First-principles data

formula, system, theory, remark, shortest adsorbate–surface Mo–Ge distance [Å], shortest adsorbate–surface Cl–Si distance [Å], shortest adsorbate–surface O–Si distance [Å], largest Δd(Mo-Cl) on adsorption [Å], largest Δd(Mo-O) on adsorption [Å]
"MoO2Cl2/Si0.5Ge0.5(100) adsorption system, clean p(2×2) substrate with buckled dimers", "molecular adsorption, coverage 0.82 nm⁻²", r2SCAN+rVV10, "one random arrangement of the alloy; at best metastable, as a reacted form is lower in r2SCAN+rVV10", 2.73, 2.28, 1.73, 0.308, 0.162